Q: What does r2SCAN give for Sc6Se2S(10-4) surface (space group P21/c)?
A: The surface energy is 0.97 J/m2.

Task: estimate the r2SCAN result for intermetallic CeRuAl(011) surface (space group Pnma).
Answer: surface energy 1.39 J/m2

Task: estimate the r2SCAN result for the (111) face of RbAlO2 (rubidium aluminate) (space group Fd-3m).
Answer: surface energy 1.05 J/m2

Q: What does r2SCAN give for the (110) surface of Ni19Ge12 (space group C2) (no spin)?
A: The surface energy is 1.48 J/m2.

Q: What does r2SCAN give for the (310) surface of Hf2In (space group I4/mcm)?
A: The surface energy is 1.63 J/m2.

Q: What does r2SCAN give for the (112) face of yttrium aluminum oxide (Y4Al4O11) (space group P1)?
A: The surface energy is 1.56 J/m2.

Q: What does r2SCAN give for the (113) face of strontium zinc germanide (SrZn4Ge3) (space group P4/mmm)?
A: The surface energy is 0.72 J/m2.

Task: estimate the r2SCAN result for intermetallic Y2Cu7(01-18) surface (space group R-3m).
Answer: surface energy 1.47 J/m2